Computed values

the oxygen vacancy with an added fluorine atom near the interface of Al2SiO5 deposited on GaN(0001) (a-Al2SiO5/GaN(0001) Ga-face, interface 1, 0.8 Å into the a-Al2SiO5) was studied in HISS (remark: one site in one model; a lower structure may be missing; not checked against measurements), where its ΔE(passivation) with F2 molecules as the source or sink of atoms, for εF at midgap in GaN (negative values exothermic) equals -4.79 eV and its ΔEr of passivation by HF releasing 1/2 H2 (ΔEr < 0 exothermic), EF = midgap of GaN equals -1.74 eV. F-decorated O vacancy near the interface of amorphous ZrO2 on amorphous Al2O3 (at a depth of 1.8 Å in amorphous ZrO2 from interface 1) was studied in HSE06 hybrid DFT (remark: one site in one model; a lower structure may be missing; not checked against measurements), where its E_reaction (passivation, F2 reservoir) at EF = E_midgap of amorphous ZrO2, negative for exothermic equals -3.57 eV and its reaction energy for passivating the defect with HF and liberating 1/2 H2, Fermi level at the middle of the amorphous ZrO2 band gap (exothermic negative) equals -0.67 eV. a Si dangling bond (backed by two O and one Si) with added F near the interface of SiO2 on Si(001) (model 2) (0.9 Å into the amorphous SiO2 from interface 1) was studied in HISS (remark: one site in one model; the defect moves or rebonds away from this site; the site was built around H, so may be tight; a lower structure may be missing; not checked against measurements), where its defect passivation energy with chemical potentials set by F2 molecules (Fermi energy at Si midgap, negative if exothermic) equals -4.65 eV and its reaction energy ΔE of defect + HF → passivated defect + 1/2 H2 (Fermi level at Si midgap, negative when exothermic) equals -1.61 eV.